{"formula": "BaRhAl6", "sg": "P4/mmm", "case": "neutral interstitial rhodium (Rh_i), 32 atoms/cell", "xc": "SCAN+rVV10", "density of electronic states g(E) within roughly 0.4 eV on either side of the Fermi level [states/eV per atom]": 0.373}
{"formula": "Ta3TiC3Si", "sg": "Cm", "case": "neutral H interstitial, 24-atom cell", "xc": "HISS", "density of electronic states g(E) within roughly 0.4 eV on either side of the Fermi level [states/eV per atom]": 0.236}
{"formula": "NiCuAl2", "sg": "Fm-3m", "case": "Fe substituting for Al, 1 in 16", "xc": "WC", "density of electronic states g(E) within roughly 0.4 eV on either side of the Fermi level [states/eV per atom]": 0.314, "spin polarization near the Fermi level [%]": -12.09, "total magnetization of the cell [Bohr magnetons]": 3.012, "highest spin magnetic moment among all atomic sites [Bohr magnetons]": 2.588}
{"formula": "cupric oxide (CuO)", "sg": "P42/mmc", "case": "substitutional palladium on the copper site (Pd_Cu), with 5% palladium", "xc": "PBEsol", "density of electronic states g(E) within roughly 0.4 eV on either side of the Fermi level [states/eV per atom]": 0.560}
{"formula": "YFeSi", "sg": "P4/nmm", "case": "neutral Fe vacancy, 24-atom cell", "xc": "PBEsol", "density of electronic states g(E) within roughly 0.4 eV on either side of the Fermi level [states/eV per atom]": 0.942}
{"formula": "Ba2Pt3Ga", "sg": "Pmm2", "case": "neutral platinum monovacancy (V_Pt) (next to 3 Pt), 24 atoms/cell", "xc": "HSE06", "density of electronic states g(E) within roughly 0.4 eV on either side of the Fermi level [states/eV per atom]": 0.355}
{"formula": "La2Pd3AlSi4", "sg": "P-4m2", "xc": "r2SCAN-L", "density of electronic states g(E) within roughly 0.4 eV on either side of the Fermi level [states/eV per atom]": 0.344}
{"formula": "Y2RhAl8", "sg": "P4/mmm", "xc": "HISS", "density of electronic states g(E) within roughly 0.4 eV on either side of the Fermi level [states/eV per atom]": 0.236}